GaAs (F-43m) at 6.25% Zr occupancy of the Ga site (1.4×10²¹ Zr atoms per cm³) (neutral dopants arranged periodically, fixed undoped r2SCAN cell, without spin-orbit interaction) was studied in HSE06 on r2SCAN geometries (remark: not checked against measurements), where its mean energy of the lowest Zr d majority-channel level in the conduction band above the VB edge equals 2.25 eV, its E_d,min − E_V for the lowest majority-spin Zr d level in the conduction band equals 2.25 eV, its E_top(lowest majority-spin Zr d, CB) − E_VBM equals 2.25 eV, its occupancy of the lowest majority-spin Zr d level in the conduction band equals 0.0 % and its percentage of the lowest majority-spin Zr d level in the conduction band residing on Zr equals 36 %.